According to r2SCAN+rVV10 shifted to the HSE06 gap, monoclinic NaZnCl3 (C2/c, monoclinic) has a refractive index at long wavelengths of 1.65, an electronic permittivity of 2.71, a refractive index at 589 nm of 1.67, a birefringence at long wavelengths of 0.011, a birefringence at 589 nm of 0.012 and a Abbe number of 45.
At the r2SCAN+rVV10 shifted to the HSE06 gap level, monoclinic KYb(C2O4)2·4H2O (C2/c, monoclinic) shows a refractive index at long wavelengths of 1.51, an electronic permittivity of 2.28, a refractive index at 589 nm of 1.52, a birefringence at long wavelengths of 0.052, a birefringence at 589 nm of 0.054 and a Abbe number of 73.
According to r2SCAN shifted to the HSE06 gap, monoclinic Sm2SCl4 (C2/c, monoclinic) has a refractive index at long wavelengths of 2.06, an electronic permittivity of 4.23, a refractive index at 589 nm of 2.11, a birefringence at long wavelengths of 0.061, a birefringence at 589 nm of 0.071 and a Abbe number of 26.
At the r2SCAN shifted to the HSE06 gap level, orthorhombic LiTlPbO4 (Imma, orthorhombic) shows a refractive index at long wavelengths of 2.11, an electronic permittivity of 4.43, a refractive index at 589 nm of 2.21, a birefringence at long wavelengths of 0.024, a birefringence at 589 nm of 0.023 and an onset of direct absorption at 1 per μm of 3.00 eV.
According to r2SCAN shifted to the HSE06 gap, orthorhombic CaGeSe2 (Pmc2_1, orthorhombic) has a refractive index at long wavelengths of 3.38, an electronic permittivity of 11.4, a refractive index at 589 nm of 3.73, a birefringence at long wavelengths of 0.823, a birefringence at 589 nm of 0.912 and an onset of direct absorption at 1 per μm of 1.02 eV.
According to r2SCAN shifted to the HSE06 gap, monoclinic Fr2NaAsO4 (P2_1/m, monoclinic) has a refractive index at long wavelengths of 1.72, an electronic permittivity of 2.96, a refractive index at 589 nm of 1.74, a birefringence at long wavelengths of 0.011, a birefringence at 589 nm of 0.011 and a Abbe number of 50.
According to r2SCAN shifted to the HSE06 gap, monoclinic RbNa2SnF8 (P2/m, monoclinic) has a refractive index at long wavelengths of 1.39, an electronic permittivity of 1.94, a refractive index at 589 nm of 1.40, a birefringence at long wavelengths of 0.117, a birefringence at 589 nm of 0.136 and a Abbe number of 43.
According to r2SCAN+U shifted to the HSE06 gap, FeAs3O9 (Cc) has a refractive index at long wavelengths of 1.80, an electronic permittivity of 3.23, a refractive index at 589 nm of 1.84, a birefringence at long wavelengths of 0.033, a birefringence at 589 nm of 0.035 and a Abbe number of 28.
According to r2SCAN shifted to the HSE06 gap, tetragonal ordered Mg0.5Hg0.5S (I-42d, tetragonal) has a refractive index at long wavelengths of 2.32, an electronic permittivity of 5.38, a refractive index at 589 nm of 2.53, a birefringence at long wavelengths of 0.016, a birefringence at 589 nm of 0.007 and an onset of direct absorption at 1 per μm of 2.32 eV.
At the r2SCAN+U shifted to the HSE06 gap level, monoclinic Ag2MnF6 (C2/m, monoclinic) shows a refractive index at long wavelengths of 1.89, an electronic permittivity of 3.58, a refractive index at 589 nm of 2.02, a birefringence at long wavelengths of 0.071, a birefringence at 589 nm of 0.140 and a Abbe number of 6.8.
At the r2SCAN shifted to the HSE06 gap level, Ba2AgF6 (Cmce) shows a refractive index at long wavelengths of 1.69, an electronic permittivity of 2.86, a refractive index at 589 nm of 1.77, a birefringence at long wavelengths of 0.060, a birefringence at 589 nm of 0.143 and a Abbe number of 6.1.
At the r2SCAN shifted to the HSE06 gap + SOC level, rhombohedral Bi2MgZrO6 (R3, rhombohedral) shows a refractive index at long wavelengths of 2.31, an electronic permittivity of 5.32, a refractive index at 589 nm of 2.41, a birefringence at long wavelengths of 0.065, a birefringence at 589 nm of 0.085 and a Abbe number of 17.
According to r2SCAN+U shifted to the HSE06 gap, trigonal Ni2MnF6 (P-31m, trigonal) has a refractive index at long wavelengths of 1.55, an electronic permittivity of 2.39, a refractive index at 589 nm of 1.56, a birefringence at long wavelengths of 0.018, a birefringence at 589 nm of 0.019 and a Abbe number of 56.
According to r2SCAN shifted to the HSE06 gap, MgV2Co3Sb3 (Cc) has a refractive index at long wavelengths of 4.40, an electronic permittivity of 19.3, a refractive index at 589 nm of 5.92, a birefringence at long wavelengths of 0.009, a birefringence at 589 nm of 0.273 and an onset of direct absorption at 1 per μm of 1.57 eV.
According to r2SCAN+rVV10 shifted to the HSE06 gap, orthorhombic C6H4CdN2O4S3 (P2_12_12_1, orthorhombic) has a refractive index at long wavelengths of 1.89, an electronic permittivity of 3.57, a refractive index at 589 nm of 1.94, a birefringence at long wavelengths of 0.169, a birefringence at 589 nm of 0.197 and a Abbe number of 23.
At the r2SCAN+rVV10 shifted to the HSE06 gap level, orthorhombic ScPoBr (Pmmn, orthorhombic) shows a refractive index at long wavelengths of 2.86, an electronic permittivity of 8.20, a refractive index at 589 nm of 3.46, a birefringence at long wavelengths of 0.606, a birefringence at 589 nm of 0.965 and an onset of direct absorption at 1 per μm of 1.38 eV.
At the r2SCAN shifted to the HSE06 gap level, rhombohedral Sc6TeO12 (R-3, rhombohedral) shows a refractive index at long wavelengths of 2.01, an electronic permittivity of 4.02, a refractive index at 589 nm of 2.04, a birefringence at long wavelengths of 0.034, a birefringence at 589 nm of 0.037 and a Abbe number of 40.
At the r2SCAN+rVV10 shifted to the HSE06 gap level, orthorhombic BaZnCl4 (Pbcn, orthorhombic) shows a refractive index at long wavelengths of 1.73, an electronic permittivity of 2.99, a refractive index at 589 nm of 1.75, a birefringence at long wavelengths of 0.010, a birefringence at 589 nm of 0.010 and a Abbe number of 45.
According to r2SCAN shifted to the HSE06 gap, rhombohedral KAg2AlF6 (R-3, rhombohedral) has a refractive index at long wavelengths of 1.52, an electronic permittivity of 2.30, a refractive index at 589 nm of 1.53, a birefringence at long wavelengths of 0.004, a birefringence at 589 nm of 0.004 and a Abbe number of 69.
At the r2SCAN+rVV10 shifted to the HSE06 gap level, orthorhombic RbGdZnTe3 (Cmcm, orthorhombic) shows a refractive index at long wavelengths of 2.57, an electronic permittivity of 6.58, a refractive index at 589 nm of 2.89, a birefringence at long wavelengths of 0.170, a birefringence at 589 nm of 0.324 and an onset of direct absorption at 1 per μm of 2.31 eV.
According to r2SCAN shifted to the HSE06 gap, monoclinic ordered K0.5Li0.5NH2SO3 (P2_1, monoclinic) has a refractive index at long wavelengths of 1.53, an electronic permittivity of 2.35, a refractive index at 589 nm of 1.54, a birefringence at long wavelengths of 0.007, a birefringence at 589 nm of 0.008 and a Abbe number of 80.
According to r2SCAN shifted to the HSE06 gap, tetragonal CaCoN (P4/mmm, tetragonal) has a refractive index at long wavelengths of 4.35, an electronic permittivity of 19.0, a refractive index at 589 nm of 3.74, a birefringence at long wavelengths of 0.689, a birefringence at 589 nm of 3.152 and an onset of direct absorption at 1 per μm of 0.76 eV.
According to r2SCAN shifted to the HSE06 gap + SOC, PbSiH2F8 (C2/m) has a refractive index at long wavelengths of 1.53, an electronic permittivity of 2.35, a refractive index at 589 nm of 1.55, a birefringence at long wavelengths of 0.080, a birefringence at 589 nm of 0.082 and a Abbe number of 52.
At the r2SCAN shifted to the HSE06 gap level, BaCu2GeSeS3 (P1) shows a refractive index at long wavelengths of 2.43, an electronic permittivity of 5.91, a refractive index at 589 nm of 2.61, a birefringence at long wavelengths of 0.121, a birefringence at 589 nm of 0.172 and an onset of direct absorption at 1 per μm of 2.49 eV.